Computed values

Task: estimate the r2SCAN ΔSCF on r2SCAN+rVV10 geometries result for a surface Ga atom (bonded to 3 O, and to F of the adsorbate; 0.1 Å below the adsorbate-free surface's top heavy atom) beside reacted hexafluorobutadiene (split into F (on Ga) and C4F5 (on Ga and O)) on bare β-Ga2O3(010) (coverage 0.73 per nm²) (remark: its lab check passed, but had no case like this; the surface is metastable, as it has a lower form; its calibration, in a metal, may not carry over; other products may be lower).
Answer: core-level Ga 2p3/2 binding energy (from the vacuum level of the adsorbate-free surface, calibrated to one measured line) 1123.17 eV